PBE predicts that the (110) surface of rock-salt ZnO [Fm-3m] (7.7 Å film) has a mean nearest-neighbour distance of 2.084 angstrom, a slab thickness between the outermost nuclei of 6.000 angstrom and a minimum atomic pair distance r_min of 2.061 angstrom.

LAK predicts that a neutral Lu antisite on the Ba site (Lu_Ba) in double perovskite Ba2LuNbO6 (30 atoms/cell) (remark: doubtful: the moment doesn't fit the electron count, so bands are partly filled on this k-mesh) has a net μ_spin per cell of 0.784 μ_B and a largest single-site spin moment (m_max) of 0.458 μ_B.